aqueous-phase reaction between HCl and Ti(NH2)3(NHTi(NH2)3) producing TiCl(NH2)3 and Ti(NH2)4, 1 M undissociated species in pure water, implicit solvent only | LC-ωPBE-D3(BJ)/SMD//B3LYP-D4 (remark: checked against only a few measurements) | Gibbs energy of reaction at 25 °C -95.3 kJ/mol
amorphous InGaZnO4 (cooled at 270 K/ps), metal atom (of those within 4 Å) whose 1s level changes most at interstitial H (charge +1) | HSE06 ΔSCF on r²SCAN geometries (remark: not checked against measurements; a learned potential made the glass; without the cell's charged background, about 0.2 eV higher per unit of positive charge; some sites include a lasting rearrangement of the glass) | core-level Ga 2p binding-energy shift (relative to its element's mean in the defect-free film, mean over 12 sites where that is Ga) 0.34 eV | core-level Ga 2p binding-energy shift (relative to its element's mean in the defect-free film, lowest of 12 sites where that is Ga) -0.12 eV | core-level Ga 2p binding-energy shift (relative to its element's mean in the defect-free film, highest of 12 sites where that is Ga) 0.65 eV | core-level Ga 2p binding-energy shift (relative to its element's mean in the defect-free film, mean over the 9 sites where it's bonded to 4 O) 0.38 eV | core-level Ga 2p binding-energy shift (relative to its element's mean in the defect-free film, mean over the 3 sites where it's bonded to 5 O) 0.22 eV | core-level In 3d binding-energy shift (relative to its element's mean in the defect-free film, mean over 8 sites where that is In) 0.27 eV
amorphous multicomponent oxide with In, Ga and Zn cations in a mole ratio of 2:1:2, O atom (of a hydroxyl; neighbours Zn at 1.92 Å (which has 4 O), In at 2.18 Å (5 O); H at 0.990 Å; 0.99 Å from the defect) at interstitial H (charge +1; as a hydroxyl; nearest metals Zn at 2.4 Å, In at 2.5 Å, Ga at 2.5 Å, Ga at 2.5 Å and Zn at 2.6 Å), broadening = 1 eV, energy calibrated to expt. ZnO peak | LAK with a full core hole on r²SCAN geometries (remark: not checked against measurements; a learned potential made the glass) | peak cross-section of the O K-edge absorption (the only peak) 1.51 Mb
amorphous SiO2 surface bearing 4.1 OH groups per nm², reaction O-H* + SiMe3(NEt2) → O-SiMe3* + HNEt2 (SiMe3(NEt2) = (diethylamino)trimethylsilane), cell footprint 1.45 nm², gas pressure set to 10 Pa | transition-state theory on ωB97M-V//r²SCAN+rVV10 (remark: r2SCAN+rVV10 missed its lab check on sticking probabilities; one patch of a glass that a learned potential made; the adsorbed and transition states count from slightly different forms of the surface; the reference surface relaxed to a lower form; the slab has a lower form) | log10 of the net rate per site in s⁻¹, ignoring competing reactions (150 °C) 3.2 | log10 of the net rate per site in s⁻¹, ignoring competing reactions (250 °C) 2.0 | log10 of the net rate per site in s⁻¹, ignoring competing reactions (350 °C) 1.2 | log10 of the net rate per site in s⁻¹, ignoring competing reactions (450 °C) 0.6
gas-phase reaction WF6 + Si(OH)(OSiH3)3 → W(OSi(OSiH3)3)F5 + HF, second reactant: a molecular model of a lone silanol; surface modeled: silica | PBE0-D3(BJ)//ωB97X-D3(BJ) (remark: not checked against measurements) | reaction enthalpy at 298 K -17.1 kJ/mol
the gas-phase reaction SiH3(NSi2H6) + H2O → SiH2(NSi2H6)(OH) + H2, NSi2H6: disilylamido | PBE0-D3(BJ) | magnitude of the transition state's imaginary frequency 1133 cm-1 | O-H distance in the transition state (breaking bond) 1.110 Å | Si-H distance in the transition state (breaking bond) 1.773 Å | H-H distance in the transition state (forming bond) 1.170 Å | Si-O distance in the transition state (forming bond) 1.860 Å
amorphous MoO3 slab with a surface OH density of 4.1 per nm², modeling the native oxide on molybdenum, reaction O-H* + MoO2Cl2 → O-MoO2Cl* + HCl at a full inhibitor layer of (dimethylamino)trimethylsilane (bound by SiMe3(NMe2) + H* → SiC3H9* + C2H7N; 2.7 per nm²), supercell area of 1.46 nm² | ωB97M-V//r²SCAN+rVV10 (remark: not checked against measurements; a surface atom is drawn up, over an unknown barrier; from a constrained structure, not a true saddle; one patch of a glass that a learned potential made; the products lie above the transition state) | transition-state energy (relative to the separated reactants) -0.07 eV | shift of the transition-state energy by the inhibitor (inhibited less uninhibited surface, each at its best site) -0.39 eV
AlMe3 adsorbed on bare cubic TaN(100), distorted, coverage 0.65 per nm², intact | rev-vdW-DF2 (remark: the same calculation in r2SCAN+rVV10 missed its lab check; the thin slab distorts; the surface is metastable, as it has a lower form) | adsorption energy (against half a free Al2Me6 molecule) -1.61 eV
RuGa (Pm-3m), anti-phase boundary on the (110) plane, shift vector 1/2[1-11], laterally offset from the ideal fault structure | DFT (r2SCAN) (remark: rough) | expansion normal to the fault 0.15 Å
SiH2I* dissociation to SiH2* + I* on Ni-terminated δ-Ni2Si(100) (cell axes ordered b < a < c) | harmonic transition-state theory on RPBE//rev-vdW-DF2 | log10 of the backward rate constant in s⁻¹ (300 °C, per site at unit coverages) 7.6
a Si vacancy near the interface of SiO2 on the polar faces of 4H-SiC, 3.2 Å into the 4H-SiC from interface 1, the Si face, (0001), of 4H-SiC against SiO2, at a site bonded to 4 C | HISS (remark: one site in one model; the same calculation in HSE06 missed its lab check) | transition level above valence band of 4H-SiC (-1/-2) 2.62 eV | transition level above valence band of 4H-SiC (-2/-3) 3.11 eV
amorphous Si3N4 with 4.3 NH2 and 4.3 NH per nm², tetrakis(dimethylamido)hafnium adsorbed on a full inhibitor layer of HCOOH (bound by HCOOH + NH2* → CHO2* + NH3; 4.3 per nm²), 1.16 nm² cell | transition-state theory on rev-vdW-DF2//r²SCAN+rVV10 (remark: not checked against measurements; one patch of a glass that a learned potential made; the slab has a lower form; with estimated vibrations) | log10 of the rate constant of molecular desorption in s⁻¹ (150 °C) 11.6